crystal & system & functional & remark & log10 of the reactive sticking probability at 300 °C, assuming no blocking by the layer \\
\hline
HCOOH* → CHOH* + O* on Mo(110) precovered with 2.7 N(CH3)2/nm² & cell cross-section 1.12 nm^2 & harmonic transition-state theory on optB88-vdW//rev-vdW-DF2 & the same calculation in rev-vdW-DF2 missed its lab check on clean surfaces' barriers; the barrier may be too high, as the path starts above the reactants' lowest state; any barrier to entering the layer is left out & 0.0 \\